First-principles data

Within HISS, the (100) face of BeZnGe2As4 (space group I-4) (11.0 Å film) is found to have a calculated energy band gap of 1.50 eV.